First-principles data

r²SCAN+rVV10 predicts that a Ge atom (in GeH2; bonded to 2 H, and to 2 Ru of the surface) of reacted GeH4 (split into GeH2 (on Ru) and 2 × H (on Ru)) on bare RuAl(110) (coverage 1.00 per nm²) (remark: other products may be lower) has a minimum bond distance r_min(Ge–H) of 1.54 Å, a length of the longest germanium–hydrogen bond of 1.55 Å, a Ge–Ru bond length to the surface of 2.48 Å and a vertical distance above the highest heavy atom of the adsorbate-free surface of 2.1 Å.
r²SCAN+rVV10 gives a Ge atom (in GeH3; bonded to 3 H, and to 3 Cu of the surface) of reacted GeH4 (split into GeH3 (on Cu) and H (on Cu)) on bare (111)-oriented copper surface (θ = 1.14 nm⁻²) (remark: other products may be lower) a minimum bond distance r_min(Ge–H) of 1.53 Å, a length of the longest germanium–hydrogen bond of 1.65 Å, a shortest Ge(adsorbate)–Cu(surface) bond length of 2.44 Å, a d_max(Ge–Cu) to the surface of 2.56 Å and a vertical distance above the highest heavy atom of the adsorbate-free surface of 2.1 Å.
r²SCAN+rVV10 gives a Ge atom (in GeH3; bonded to 3 H, and to Si and Ti of the surface) of reacted GeH4 (split into GeH3 (on Si and Ti) and H (on Si and Ti)) on clean C54-TiSi₂(001) (θ = 0.64 nm⁻²) (remark: the thin slab distorts; the surface is metastable, as it has a lower form; other products may be lower) a minimum bond distance r_min(Ge–H) of 1.54 Å, a length of the longest germanium–hydrogen bond of 1.65 Å, a Ge–Si bond length to the surface of 2.44 Å, a Ge–Ti bond length to the surface of 2.78 Å and a vertical distance above the highest heavy atom of the adsorbate-free surface of 2.2 Å.